First-principles data

Within HSE06, C substituting for N (C_N) in AlGaNP [P-4m2] (1 of 8 replaced) is found to have a substitution energy of 2.60 eV.
Within optB88-vdW, Pt substituting for Pd (Pt_Pd) in PdLaP [P63/mmc] (1 of 8 replaced) (remark: doubtful: it includes the strain energy of another functional's geometry) is found to have a substitution energy of -0.22 eV.